Simulation summary

DFT-r2SCAN gives tetragonal MnFe2PtN (P4/mmm, no. 123) a shortest Fe–N distance of 1.92 Å, a shortest Mn–N distance of 2.00 Å and a shortest Mn–Pt distance of 2.72 Å.
DFT-r2SCAN predicts that rhombohedral Mn2ScZrS6 (R3, no. 146) has a shortest Mn–S distance of 2.48 Å, a shortest Zr–S distance of 2.54 Å and a shortest Sc–S distance of 2.55 Å.
DFT-r2SCAN predicts that orthorhombic Sr(BF4)Br (Pmn2_1, no. 31) has a shortest B–F distance of 1.39 Å, a shortest Sr–F distance of 2.49 Å and a shortest Sr–Br distance of 3.10 Å.
DFT-r2SCAN gives La3Ir2Cu2Si4 (Immm) a shortest Cu–Si distance of 2.38 Å, a shortest Ir–Si distance of 2.44 Å, a shortest La–Si distance of 3.17 Å and a shortest La–Cu distance of 3.18 Å.
r2SCAN+U predicts that triclinic NaCoHP2O7 (P1, no. 1) has a shortest H–O distance of 1.05 Å, a shortest P–O distance of 1.50 Å, a shortest Co–O distance of 2.05 Å and a shortest Na–O distance of 2.34 Å.
r2SCAN+rVV10 gives monoclinic Mg2BeBr6 (C2/c, no. 15) a shortest Be–Br distance of 2.19 Å and a shortest Mg–Br distance of 2.49 Å.
DFT-r2SCAN predicts that RhIrAs6 (C2/m) has a shortest Ir–As distance of 2.45 Å and a shortest Rh–As distance of 2.45 Å.
DFT-r2SCAN predicts that Th5GeS4 (Immm) has a shortest Th–S distance of 2.86 Å and a shortest Th–Ge distance of 2.90 Å.
DFT-r2SCAN predicts that monoclinic Mg3Ag6Ga (P2_1/m, no. 11) has a shortest Ag–Ga distance of 2.70 Å, a shortest Mg–Ag distance of 2.78 Å and a NN Ag–Ag separation of 2.82 Å.
DFT-r2SCAN gives HfPtAu (P4/mmm) a NN Pt–Pt separation of 2.82 Å, a NN Au–Au separation of 2.85 Å, a shortest Hf–Pt distance of 2.85 Å and a shortest Hf–Au distance of 2.86 Å.
r2SCAN+rVV10 predicts that KMnThSe4 (P21/m) has a shortest Mn–Se distance of 2.41 Å, a shortest Th–Se distance of 2.86 Å and a shortest K–Se distance of 3.27 Å.
DFT-r2SCAN predicts that monoclinic Li3Mg2ReO6 (C2/m, no. 12) has a shortest Re–O distance of 1.95 Å, a shortest Mg–O distance of 2.07 Å and a shortest Li–O distance of 2.12 Å.
r2SCAN+rVV10 gives C12H12F6N2O4Si (P21/c) a shortest H–O distance of 1.00 Å, a shortest N–H distance of 1.04 Å, a shortest H–C distance of 1.08 Å, a shortest C–O distance of 1.21 Å, a shortest N–C distance of 1.33 Å and a shortest H–F distance of 1.56 Å.
DFT-r2SCAN predicts that hexagonal Mn2Te3 (P6_3/mcm, no. 193) has a shortest Mn–Te distance of 2.82 Å.
DFT-r2SCAN predicts that orthorhombic ScZrAu (Cmcm, no. 63) has a shortest Zr–Au distance of 2.87 Å and a shortest Sc–Au distance of 2.94 Å.
r2SCAN+rVV10 predicts that monoclinic LaHoPdTe3 (P2_1/m, no. 11) has a shortest Pd–Te distance of 2.71 Å, a shortest Ho–Te distance of 2.93 Å and a shortest La–Te distance of 3.17 Å.